{"compound": "trigonal FeMo2", "space_group": "P-3m1, No. 164", "system": "P-3m1-ordered, unlike-pair fraction 42%", "method": "DFT (PBEsol)", "volume [Å³ per atom]": 14.0}
{"compound": "orthorhombic SnSe", "space_group": "Pnma, No. 62", "method": "rVV10", "calculated band gap [eV]": 0.56, "observed": "band gap 0.9 eV (approximate)"}